Calculated properties

When RbInS2 [R-3m] is calculated with PET-OMat-S (machine-learned potential), the compression modulus is 42 GPa. We ran DFT-PBEsol on MgIn2Se2Te2 [C2] and found that its compression modulus is 27 GPa. When Mg8S5Se2Te [P3m1] is calculated with PET-OMat-S (machine-learned potential), the compression modulus is 48 GPa. We ran DFT-PBEsol on Lu4ZrAg5 [P4/mmm] (on the lattice of Sc4ZrAg5) and found that its compression modulus is 130 GPa.